Computed values

With DFT-HSE06, we obtain for orthorhombic Al1 Ba2 Nb1 O6 (space group Pmc21) a calculated smallest direct gap of 4.86 eV and a calculated SOC-corrected band gap of 4.85 eV.